Calculated properties

At the PBEsol level, Zn<sub>3</sub>STe<sub>2</sub> [P3m1, No. 156] (uniaxial strain ε = -0.5% along [1-100]) shows an energy relative to the unstrained cell of 0.167 meV/atom and a uniaxial stress, positive in tension of -0.339 GPa.

According to PBEsol, ullmannite-type IrBiS (uniaxial strain ε = -3.6% along [001]) has an energy relative to the unstrained cell of 19.85 meV/atom and a uniaxial stress, positive in tension of -9.217 GPa.

At the HSE06 level, TaP [I4<sub>1</sub>md, No. 109] (uniaxial strain ε = -2% along [001]) shows an energy relative to the unstrained cell of 4.806 meV/atom and a uniaxial stress, positive in tension of -4.920 GPa.

At the PET-OMAD-S (machine-learned potential) level, NbGeO<sub>4</sub> [Cmmm, No. 65] (-2% biaxial strain parallel to (001)) shows an energy relative to the unstrained cell of 11.96 meV/atom and a mean in-plane stress, positive in tension of -9.289 GPa.

According to PBEsol, Mg<sub>3</sub>Al<sub>2</sub>SiO<sub>8</sub> [Cm, No. 8] (-0.5% biaxial strain parallel to (010)) has an energy relative to the unstrained cell of 0.500 meV/atom and a mean in-plane stress, positive in tension of -1.351 GPa.

According to SevenNet-l3i5 (machine-learned potential), URh2Si2 [Fmmm] (+0.75% biaxial strain in the (110) plane) has an energy relative to the unstrained cell of 1.650 meV/atom and a mean in-plane stress, positive in tension of 2.138 GPa.

At the SevenNet-l3i5 (machine-learned potential) level, CoNi<sub>3</sub>Si<sub>4</sub> [Pmc2<sub>1</sub>, No. 26] (-4.5% biaxial strain parallel to (001)) shows an energy relative to the unstrained cell of 24.49 meV/atom and a mean in-plane stress, positive in tension of -7.080 GPa.

According to vdW-DF3-opt2, B3 BeS (-1% biaxial strain parallel to (001)) has an energy relative to the unstrained cell of 1.749 meV/atom and a mean in-plane stress, positive in tension of -1.788 GPa.

According to r²SCAN, chalcopyrite CuBS<sub>2</sub> (+1.6% biaxial strain parallel to (100)) has an energy relative to the unstrained cell of 4.036 meV/atom and a mean in-plane stress, positive in tension of 2.913 GPa.

At the HSE06 level, MnCoGe [P6<sub>3</sub>/mmc, No. 194] (uniaxial strain ∥ [11-20]: -2.25%, transverse dimensions constant) (remark: doubtful) shows an energy relative to the unstrained cell of 5.515 meV/atom and a uniaxial stress, positive in tension of -6.309 GPa.

At the SevenNet-l3i5 (machine-learned potential) level, Rb<sub>2</sub>MoOCl<sub>5</sub> [I4mm, No. 107] (+2% biaxial strain parallel to (110)) shows an energy relative to the unstrained cell of 1.074 meV/atom and a mean in-plane stress, positive in tension of 0.277 GPa.

According to PBEsol, Ga<sub>4</sub>SnSb<sub>2</sub>Te [Fmm2, No. 42] (+2.4% biaxial strain parallel to (001)) has an energy relative to the unstrained cell of 7.418 meV/atom and a mean in-plane stress, positive in tension of 1.651 GPa.

At the r²SCAN level, MgHg<sub>4</sub>S<sub>2</sub>Se<sub>3</sub> [R3m, No. 160] (-2.25% biaxial strain parallel to (0001)) shows an energy relative to the unstrained cell of 7.586 meV/atom and a mean in-plane stress, positive in tension of -1.927 GPa.

At the PET-OMat-S (machine-learned potential) level, MgTi2O4 [Fd-3m] (-3.6% biaxial strain in the (111) plane, other dimensions held) shows an energy relative to the unstrained cell of 33.28 meV/atom and a mean in-plane stress, positive in tension of -14.36 GPa.

According to PET-OMAD-S (machine-learned potential), Ti<sub>2</sub>S<sub>3</sub> [R-3, No. 148] (uniaxial strain ε = +3% along [11-20]) has an energy relative to the unstrained cell of 5.355 meV/atom and a uniaxial stress, positive in tension of 3.451 GPa.

According to SOGGA11, Hg<sub>5</sub>Se<sub>4</sub>Te [R3m, No. 160] (+1.5% biaxial strain parallel to (0001)) has an energy relative to the unstrained cell of 2.606 meV/atom and a mean in-plane stress, positive in tension of 0.932 GPa.